LAK on r2SCAN geometries gives an In atom (bonded to 5 O; 3.95 Å from the defect) at interstitial H (charge -1; as H on metal; nearest metals Ga at 1.6 Å, In at 2.2 Å, Zn at 3.5 Å, Zn at 3.8 Å and In at 4.0 Å) in a-InGaZnO4 at a low density of 4.75 g/cm³ (remark: such values missed their lab check, which had only other elements; a learned potential made the glass; usually not the lowest form at this charge) a C_Q (e²qQ/h) of ¹¹⁵In of 394 MHz.

r2SCAN on r2SCAN+rVV10 geometries gives a substrate-free film of 10 cation layers cut parallel to (11-20) from a wurtzite-type GaN crystal (P63mc) (lateral cell dimensions optimized, as-cut areas used, no adsorbates) (remark: not checked against measurements) an E_surf (mean of both faces) of 1.96 J/m2, an E − E_bulk(wurtzite, P63mc) of 349.8 meV per cation and an absolute vacuum-level difference between the two surfaces of 0.00 eV.

B2GP-PLYP-D3(BJ)//ωB97X-D3(BJ) predicts that electron-attachment-induced CF3CO loss from gas-phase (CF3CO)2O giving CF3CO2⁻ (parent molecule: trifluoroacetic anhydride) (remark: not checked against measurements) has a 0 K thermochemical threshold energy of -0.61 eV.

transition-state theory on optB88-vdW//r2SCAN+rVV10 gives the reaction BuNH2 → C4H10N* + H* (by N-H scission; BuNH2 = butylamine) on bare molybdenum(110) (in-plane cell area 1.12 nm², pressure of the gas 10 Pa) (remark: r2SCAN+rVV10 missed its lab check on sticking probabilities; assumes that the H is carried off; with estimated vibrations) a base-10 logarithm of the per-site net rate in s⁻¹ at 150 °C, assuming no competing reactions of 4.3, a base-10 logarithm of the per-site net rate in s⁻¹ at 250 °C, assuming no competing reactions of 4.4, a base-10 logarithm of the per-site net rate in s⁻¹ at 350 °C, assuming no competing reactions of 4.4 and a base-10 logarithm of the per-site net rate in s⁻¹ at 450 °C, assuming no competing reactions of 4.3.

r2SCAN+rVV10 predicts that Sc-doped, O-deficient tetragonal ZrO2 (P42/nmc) with Sc on 6.25% of cation sites and compensating vacancies on 1.56% of O sites (coherent with the (001) plane of the polar phase at -2% biaxial strain, in its own most stable orientation, one SQS supercell (Zr30Sc2O63)) has a CN_eff(Sc) of 6.3, an average first-shell bond length of Sc of 2.136 angstrom, a CN_eff(Zr) of 6.9, an average first-shell bond length of Zr of 2.151 angstrom, a CN_eff(O) of 3.5 and an average first-shell bond length of O of 2.150 angstrom.

r2SCAN+rVV10 on rescaled rev-vdW-DF2 geometries predicts that Ga_Si in TaSi2(10-12) (Si termination, depth 1.9 Å) (remark: the same calculation in rev-vdW-DF2 missed its lab check on pure metals) has a formation energy of substitutional Ga at the Si site relative to GaH3(g) − 3/2 H2(g) and Si(s) of -0.82 eV and a segregation energy relative to the equivalent site 4.2 Å below the surface (negative if this site is favored) of 0.25 eV.

scalar-relativistic LDA gives a neutral He atom interacting with a neutral Y atom in vacuum (zero of energy at infinitely separated atoms, lowest electronic state obtained) (remark: not checked against measurements) a potential energy of interaction with the atoms 2.2 Å apart of 0.201 eV, a potential energy of interaction with the atoms 2.4 Å apart of 0.141 eV, a potential energy of interaction with the atoms 2.6 Å apart of 0.100 eV, a potential energy of interaction with the atoms 2.8 Å apart of 0.066 eV, a potential energy of interaction with the atoms 3 Å apart of 0.039 eV and a potential energy of interaction with the atoms 3.25 Å apart of 0.015 eV.

r2SCAN+rVV10 predicts that the reaction Hf* + F* + HCOOH(g) → Hf(HCOO)* + HF(g) at a top Hf atom (originally bonded to already come out onto the surface, 6.3 Å from its site, and has 6 F) on HfO2(-111) (monoclinic, fluorinated surface, 18.3 F/nm²) (reconstructed surface, 1.31 nm² cell) (remark: not checked against measurements; the surface has many rebuilt forms, and lower ones may exist; the surface is metastable, as it has a lower form) has a reaction energy of the ligand's uptake of -0.08 eV.

a collision-limit estimate on ωB97M-V//PBE0-D3(BJ) gives the gas-phase reaction HfCl4(NMe3) → HfCl4 + NMe3 (remark: not checked against measurements) a log10 of an upper bound on the high-pressure rate constant in s⁻¹ at 200 °C of 7.3, a log10 of an upper bound on the high-pressure rate constant in s⁻¹ at 300 °C of 9.2 and a log10 of an upper bound on the high-pressure rate constant in s⁻¹ at 400 °C of 10.6.

r2SCAN+rVV10 predicts that butanethiol adsorbed on TiN(111), with a full layer of O in the places of the next N, and H on one O in three (0.93 nm² cell) (remark: not checked against measurements) has a molecular ΔE_ads (negative for binding) of -0.87 eV.

PBE0-D3(BJ)//ωB97X-D3(BJ) predicts that the gas-phase dissociative electron attachment e⁻ + tBuNHNH2 → (CH3)3CNNH2 + H⁻ (parent molecule: tert-butylhydrazine) (remark: not checked against measurements) has a 0 K thermochemical threshold energy of 2.62 eV.

ωB97M-V//PBE0-D3(BJ) predicts that the gas-phase reaction ZnCl(NHiPr) → ZnCl(NH2) + propene (remark: not checked against measurements) has a one-step activation enthalpy at 298 K of 277.0 kJ mol⁻¹, a single-step Gibbs free energy barrier at 298 K and 1 bar of 278 kJ mol⁻¹, a single-step Gibbs free energy barrier at 500 K and 1 bar of 278 kJ mol⁻¹ and a single-step Gibbs free energy barrier at 700 K and 1 bar of 279 kJ mol⁻¹.